DFT results

TASK on r²SCAN+rVV10 geometries run on capacitor at V = 0 (film: wurtzite Al0.67Sc0.33N (0001), both electrodes: TiN (111) with Ti termination), 8 cation planes thick, ordered alloy with zigzag chains of the rarer cation, rock-salt TiN strained to fit the film, abrupt single-domain model, with 1/3 H added for each outermost cation at its top interface, polarized toward the top interface (remark: not checked against measurements; the electrode is strained by up to 5.6%) finished: electron barrier shift ΔΦ_e at the upper interface (nonstoichiometric minus stoichiometric) = -0.35 eV